Simulation summary

crystal	case	functional	remark	result
Cl/Si(110)	reaction P(SiH3)3(g) + Cl* → P(SiH3)2* + SiH3Cl(g) (exchange with a surface group; the two bonds swap partners) at a surface Si atom, lateral cell area of 1.25 nm²	HSE06-D3(BJ)//r2SCAN+rVV10	not checked against measurements; includes the strain of a crowded layer; the saddle may be that of another motion	activation barrier from the adsorbed state 3.34 eV; apparent activation energy (TS relative to the separated reactants) 2.85 eV; ΔE‡_rev (adsorbed products) 2.70 eV; effective energy barrier including the desorption step (largest climb from any state to any later state) 3.34 eV
α-cristobalite SiO2(101) with 4.9 Cl per nm²	reaction aniline → NHPh* + H* (by N-H scission, opening one of the surface's Si-O bonds), 1.63 nm² cell	rev-vdW-DF2//r2SCAN+rVV10	r2SCAN+rVV10 missed its lab check on barriers	Ea from the adsorbed state 1.67 eV; apparent barrier (transition state vs. separated reactants) 1.29 eV